Calculated properties

ScB3O6 (space group C2), (111) surface by r²SCAN -> E_surf 0.58 J/m²
Zr₂N (space group P3̄1m), (112̄1) face by r²SCAN -> E_surf 1.67 J/m²
Lu₃Mn₃Ga₂Si (space group P6̄2m), (112̄1) face by r²SCAN -> E_surf 1.47 J/m²
LuWN₂ (space group P1̄), (221) face by r2SCAN+rVV10 -> E_surf 1.70 J/m²
La12Ni6Zn (space group Im-3), (321) surface, no spin by r²SCAN (remark: perhaps lowered by a distortion) -> E_surf 0.88 J/m²
NiAs-type MnSb (space group P63/mmc), (11-24) surface by r²SCAN -> E_surf 0.72 J/m²
Ti₂NbO (space group Cmmm), (110) face by r²SCAN -> E_surf 2.72 J/m²
KNa2Sb (space group Fm-3m), (331) surface by r²SCAN -> E_surf 0.37 J/m²
CsGeB₃O₇ (space group Pna2₁), (110) face by r²SCAN -> E_surf 0.49 J/m²
BaNdAlO4 (space group I4mm), (211) surface by r²SCAN -> E_surf 1.18 J/m²
In₈SiO₁₄ (space group Pmc2₁), (001) face by r²SCAN (remark: may be polar) -> E_surf 0.82 J/m²
TbMn6Ge6 (space group P6/mmm), (0001) surface by r²SCAN -> E_surf 1.60 J/m²
NiSb₂O₄ (space group P4₂/mbc), (110) face by r²SCAN -> E_surf 0.35 J/m²
Sn₂Te₃ (space group P4/nmm), (112) face by r2SCAN+rVV10 -> E_surf 0.38 J/m²
MgHfBr₆ (space group R3), (112̄6) face by r2SCAN+U -> E_surf 0.14 J/m²
Ba₃BiO (space group Pm3̄m), (100) face by r2SCAN+rVV10 -> E_surf 0.47 J/m²